First-principles data

Compound; Space group; Method; Remark; Formation energy referenced to the I4/mmm phases of BaAg2As2 and SrAg2As2 [meV/atom]
tetragonal Ag4SrBaAs4; I4_1/amd, no. 141; DFT (r2SCAN); doubtful: it includes the strain energy of another functional's geometry; 6.263